{"compound": "gaseous Si(vinyl)Cl2", "system": "name: dichloro(vinyl)silicon", "method": "ωB97M-V//ωB97X-D3(BJ)", "remark": "not checked against measurements", "ionization energy without geometry relaxation [eV]": 8.14, "adiabatic ionization energy (AIE) [eV]": 6.98, "VEA [eV]": 1.46, "electron affinity E(optimized neutral) − E(optimized anion) [eV]": 2.41, "vertical detachment energy of the anion [eV]": 3.20}
{"compound": "Ni(tmeda)Cl2 adsorbed on Ni/Si-terminated NiSi(111) precovered with 2.6 Si per nm²", "system": "1.54 nm² cell, tmeda: tetramethylethylenediamine", "method": "r²SCAN+rVV10//rev-vdW-DF2", "remark": "the same calculation in rev-vdW-DF2 missed its lab check on clean surfaces; an adsorbed state may be short-lived; it may split as it lands; may be bound too weakly, as this method favours another spin", "change in adsorption energy relative to the clean surface (positive = weaker binding) [eV]": 0.64}
{"compound": "InGaZnO4", "space_group": "P2/m", "system": "Si on Ga's site next to interstitial F, Ga and Zn ordered in rows, charge +1, spin 1/2, about C1 symmetry, nucleus: Ga with 4 O at 1.82 to 1.86 Å, 1.82 Å from the atom with the most spin", "method": "HSE", "remark": "a lower, rearranged state exists; the isotropic part lacks core polarization", "⁶⁹Ga isotropic hyperfine coupling [MHz]": -79.0, "anisotropic part (A∥ − a_iso)/2 of the ⁶⁹Ga hyperfine interaction [MHz]": -0.74}
{"compound": "bare Mo(110)", "system": "adsorbed product of the step NH2* → NH* + H* (earlier: NH2 is adsorbed alone), coverage 0.89 per nm²", "method": "r²SCAN on r²SCAN+rVV10 geometries", "remark": "the product may have lower forms", "Φ (with adsorbate) [eV]": 4.38}
{"compound": "Mo(NH2)I3(ad) → Mo(NH2)I2(ad) + I(ad) on β-Mo2N(001) (Mo/N-terminated)", "method": "harmonic transition-state theory on optB88-vdW//rev-vdW-DF2", "remark": "the same calculation in rev-vdW-DF2 missed its lab check on barriers; the program warned about an electronic state; close to its periodic image, so may depend on the cell's size; further bonds break past the saddle", "log₁₀ of the forward rate constant kf (s⁻¹) at 200 °C": 10.4, "log₁₀ of the forward rate constant kf (s⁻¹) at 300 °C": 10.8, "log₁₀ of the forward rate constant kf (s⁻¹) at 400 °C": 11.1}
{"compound": "rhodium silicide", "space_group": "Pnma", "system": "interstitial hydrogen (H_i) diffusion, tunnelling ignored, direction of most rapid transport, little anisotropy, exposed to 1 bar of H2 gas, dilute limit assumed, formation of compounds disregarded", "method": "PBEsol + harmonic transition-state theory on rescaled r²SCAN geometries and vibrations", "remark": "not checked against measurements", "log₁₀ of the permeability Φ (atoms m⁻¹ s⁻¹) at 100 °C": 7.1, "log₁₀ of the permeability Φ (atoms m⁻¹ s⁻¹) at 400 °C": 12.5, "log₁₀ of the permeability Φ (atoms m⁻¹ s⁻¹) at 800 °C": 15.0}
{"compound": "amorphous In-Ga oxide (In:Ga = 3:1)", "system": "O atom (bonded to 3 In and 1 Ga; 3.84 Å from the defect) at interstitial H (charge -1; as a hydroxyl; nearest metals In at 2.7 Å, In at 2.7 Å, In at 2.7 Å, In at 2.8 Å and In at 2.9 Å)", "method": "LAK on r²SCAN geometries", "remark": "such values missed their lab check; a learned potential made the glass; it may ionize in a larger cell; metals trap two of the electrons, and in HSE06 such forms are almost never as stable as charge +1", "¹⁷O QCC (C_Q) [MHz]": -2.20}
{"compound": "reaction Pt(MeCp)(CH3)3* → Pt(MeCp)(CH2)(CH3)2* + H* on Pt(111)", "method": "harmonic transition-state theory on rev-vdW-DF2", "remark": "this method missed its lab check on barriers", "log₁₀ of the forward rate constant kf (s⁻¹) at 200 °C": 4.0, "log₁₀ of the forward rate constant kf (s⁻¹) at 300 °C": 5.6, "log₁₀ of the forward rate constant kf (s⁻¹) at 400 °C": 6.7, "log10 of the site-normalized backward rate constant in s⁻¹ at unit coverages, 300 °C": -6.9, "log10 of the reactive sticking coefficient at 300 °C": -0.6}